DFT results

With DFT (r2SCAN), we obtain for Ru on Cu's site in amorphous Cu50Zr50 (mean over sites) (remark: this method missed its lab check; a learned potential made the glass; some hops end in hardly any well; only 1 site gave a value; sites were chosen for an easy hop of the host's atom) an activation energy of the vacancy hop relative to that of Cu itself (difference in barriers minus vacancy binding) of -0.16 eV.